Formula  Case  Theory  Remark  Adsorption energy (negative if bound) [eV]
MoCl5 adsorbed on the (0001) face of β-Si3N4 carrying 6.0 × 10¹⁴ cm⁻² NH2 and 6.0 × 10¹⁴ cm⁻² NH  undissociated, 0.67 molecules/nm²  RPBE-D3//r²SCAN+rVV10  not checked against measurements; the gap nearly closes, so it's sensitive to the cell and method  -1.45